{"formula": "PdBe2", "sg": "No. 166", "case": "spin-orbit: if heavy", "xc": "linear response in r2SCAN", "electron-phonon coupling λ": 0.41}
{"formula": "KLa2Sc2Ru2As2O5", "sg": "No. 139", "xc": "linear response in r2SCAN", "electron-phonon coupling λ": 0.20}
{"formula": "TiNb2C3", "sg": "No. 164", "case": "spin-orbit: if heavy", "xc": "linear response in r2SCAN", "electron-phonon coupling λ": 0.72}
{"formula": "MgB2", "sg": "No. 65", "xc": "linear response in r2SCAN", "electron-phonon coupling λ": 0.49, "lab value": "MgB2 (P6/mmm): electron–phonon coupling constant 0.9 (by McMillan's formula, from measured Tc and average phonon energy, mu* = 0.1 assumed)"}
{"formula": "RbNb6S8", "sg": "No. 174", "xc": "linear response in r2SCAN", "electron-phonon coupling λ": 0.45}
{"formula": "CrB-type TaB", "xc": "linear response in r2SCAN", "electron-phonon coupling λ": 0.25}
{"formula": "Ti8CN7", "sg": "No. 225", "xc": "linear response in r2SCAN", "electron-phonon coupling λ": 0.63}
{"formula": "PaTcGe", "sg": "No. 62", "xc": "linear response in PBEsol", "electron-phonon coupling λ": 0.41}
{"formula": "Zr5Al3", "sg": "P-3m1", "case": "spin-orbit: if heavy", "xc": "linear response in r2SCAN", "electron-phonon coupling λ": 0.54}
{"formula": "ScZr2N2S2", "sg": "No. 166", "case": "spin-orbit: if heavy", "xc": "linear response in r2SCAN", "electron-phonon coupling λ": 0.31}
{"formula": "ScZrNb3C3N2", "sg": "No. 160", "case": "spin-orbit: if heavy", "xc": "linear response in r2SCAN", "electron-phonon coupling λ": 1.02}
{"formula": "ScPtIn", "sg": "No. 189", "xc": "linear response in r2SCAN", "electron-phonon coupling λ": 0.69}
{"formula": "Ti4C3", "sg": "Cmmm", "case": "spin-orbit: if heavy", "xc": "linear response in r2SCAN", "electron-phonon coupling λ": 0.32}
{"formula": "Ti7N6", "sg": "R-3", "case": "spin-orbit: if heavy", "xc": "linear response in r2SCAN", "electron-phonon coupling λ": 0.40}
{"formula": "ZrTa5C5", "sg": "No. 12", "xc": "linear response in r2SCAN", "electron-phonon coupling λ": 0.46}
{"formula": "LiBeSc2Ti4N7", "sg": "No. 160", "xc": "linear response in r2SCAN", "electron-phonon coupling λ": 0.72}
{"formula": "LiZn2GeO4", "sg": "No. 121", "xc": "linear response in PBEsol", "electron-phonon coupling λ": 0.73}
{"formula": "TiNbC2", "sg": "No. 166", "xc": "linear response in r2SCAN", "electron-phonon coupling λ": 0.57}
{"formula": "TiGe", "sg": "No. 63", "case": "spin-orbit: if heavy", "xc": "linear response in r2SCAN", "electron-phonon coupling λ": 0.31}
{"formula": "Sc6O5N", "sg": "No. 164", "xc": "linear response in r2SCAN", "electron-phonon coupling λ": 1.08}
{"formula": "DyMgSn", "sg": "No. 139", "xc": "linear response in r2SCAN", "electron-phonon coupling λ": 0.21}
{"formula": "CaY7N8", "sg": "Fm-3m", "case": "spin-orbit: if heavy", "xc": "linear response in r2SCAN", "electron-phonon coupling λ": 0.19}
{"formula": "NiAlSi", "sg": "No. 216", "case": "spin-orbit: if heavy", "xc": "linear response in r2SCAN", "electron-phonon coupling λ": 0.37}
{"formula": "Y4Se3S", "sg": "I4/mmm", "xc": "linear response in PBEsol", "electron-phonon coupling λ": 0.73}
{"formula": "Y2CuSi3", "sg": "P-6m2", "case": "spin-orbit: if heavy", "xc": "linear response in r2SCAN", "electron-phonon coupling λ": 0.42}
{"formula": "LaCu2P2", "sg": "No. 139", "xc": "linear response in r2SCAN", "electron-phonon coupling λ": 0.49}
{"formula": "NaLiC12", "sg": "No. 191", "case": "spin-orbit: if heavy", "xc": "linear response in r2SCAN", "electron-phonon coupling λ": 0.37}
{"formula": "Cu7Be6", "sg": "No. 139", "xc": "linear response in r2SCAN", "electron-phonon coupling λ": 0.31}
{"formula": "YZr5N6", "sg": "No. 12", "xc": "linear response in r2SCAN", "electron-phonon coupling λ": 0.72}
{"formula": "Y2NiBeSi2", "sg": "No. 25", "case": "spin-orbit: if heavy", "xc": "linear response in r2SCAN", "electron-phonon coupling λ": 0.34}
{"formula": "NaCl-type ScSe", "xc": "linear response in PBEsol", "electron-phonon coupling λ": 0.92}
{"formula": "D022 TiAl3", "sg": "I4/mmm", "xc": "linear response in r2SCAN", "electron-phonon coupling λ": 0.17}